Computed values

We ran r2SCAN on Ba3YN3 (C2/m) and found that its volume per atom is 27.6 Å^3/atom.
We ran r2SCAN+rVV10 on Ce$_{2}$Co$_{3}$P$_{2}$N$_{2}$ (#139) and found that its volume per atom is 13.9 Å^3/atom.